Calculated properties

N* on Si-terminated tetragonal MoSi2(112)
functional: optB88-vdW//rev-vdW-DF2
remark: the same calculation in rev-vdW-DF2 missed its lab check; the surface itself rearranges
E_f (vs. NH3(g), H2(g)): -0.22 eV

CH3N(C)CH2CO adsorbed on Ni(111)
functional: optB88-vdW//rev-vdW-DF2
remark: the same calculation in rev-vdW-DF2 missed its lab check
formation energy referenced to gas-phase CH4, NH3, H2O and H2: 4.45 eV